{"formula": "Lu2UZrO8", "sg": "I-4", "case": "ion: O, by: vacancy, directions: 3", "xc": "HSE06 (on a learned potential's structures, which DFT didn't relax again where its forces were small, with any size correction from that potential's own relaxations, and in HSE06's lattice)", "remark": "here with no correction for the supercell's size", "HSE06 migration energy for three-dimensional vacancy-mediated O diffusion [eV]": 0.39}
{"formula": "Zn2TiSnN4", "sg": "Pmn21", "xc": "r²SCAN", "cell volume per atom [Å3/atom]": 12.7}